{"formula": "VNaSe₂", "sg": "P2/c, no. 13", "xc": "DFT (PBE)", "net magnetization [μ_B/atom]": 0.50}
{"formula": "Ti4RuB2", "sg": "Cmmm", "xc": "r2SCAN meta-GGA", "net magnetization [μ_B/atom]": 0.00}
{"formula": "CrTl₂KO₄", "sg": "Imm2, no. 44", "xc": "r2SCAN+U", "net magnetization [μ_B/atom]": 0.12}
{"formula": "Cu₂TiH", "sg": "P4/nmm, no. 129", "xc": "r2SCAN meta-GGA", "net magnetization [μ_B/atom]": 0.14}
{"formula": "Rb2KCuCl6", "sg": "P21/c", "xc": "r2SCAN+rVV10", "net magnetization [μ_B/atom]": 0.00}
{"formula": "CsCl-type SnTe", "xc": "HSEsol", "net magnetization [μ_B/atom]": 0.00}
{"formula": "Cs₂OHI", "sg": "P2₁/m, no. 11", "xc": "r2SCAN+rVV10", "net magnetization [μ_B/atom]": 0.00}
{"formula": "MgAu2Zn", "sg": "Fm-3m", "xc": "DFT (PBE)", "net magnetization [μ_B/atom]": 0.00}
{"formula": "Mn₃Rb₄Cl₁₂", "sg": "Cmmm, no. 65", "xc": "DFT (PBE)", "net magnetization [μ_B/atom]": 0.00}
{"formula": "Mn₂CuCl₆", "sg": "C2/m, no. 12", "xc": "DFT (PBE)", "net magnetization [μ_B/atom]": 0.00}
{"formula": "CuSrN", "sg": "Pnma, no. 62", "xc": "r2SCAN meta-GGA", "net magnetization [μ_B/atom]": 0.00}
{"formula": "Ti₂BaN₂Se₂", "sg": "Immm, no. 71", "xc": "r2SCAN meta-GGA", "net magnetization [μ_B/atom]": 0.00}
{"formula": "HgCs₂Cl₄", "sg": "Ama2, no. 40", "xc": "r2SCAN meta-GGA", "net magnetization [μ_B/atom]": 0.00}
{"formula": "Cu₃TeS₃I", "sg": "R3m, no. 160", "xc": "r2SCAN+rVV10", "net magnetization [μ_B/atom]": 0.00}
{"formula": "BeCuS₂", "sg": "I4̄2d, no. 122", "xc": "DFT (PBE)", "net magnetization [μ_B/atom]": 0.00}
{"formula": "Sn₂HgMgF₆", "sg": "C2/c, no. 15", "xc": "r2SCAN meta-GGA", "net magnetization [μ_B/atom]": 0.00}